Simulation summary

fluorinated α-Al2O3(0001), with 15.3 bridging F per nm², recoil ejection of O from the surface, single trajectory, O bonded to 4 Al atoms of the slab and 2.07 Å lower than the highest atom, given 23.24 eV of kinetic energy along the outward normal, 1.37 nm² supercell, T = 0 K
functional: r2SCAN molecular dynamics
magnetic moment within the O's atomic spheres (at 3.28 fs): 0.00 μB
magnetic moment within the O's atomic spheres (at 6.98 fs): 0.00 μB
magnetic moment within the O's atomic spheres (at 11.73 fs): 0.30 μB
magnetic moment within the O's atomic spheres (at 19.69 fs): 0.89 μB
magnetic moment within the O's atomic spheres (at 29.88 fs): 1.15 μB
magnetic moment within the O's atomic spheres (at 43.42 fs): 1.38 μB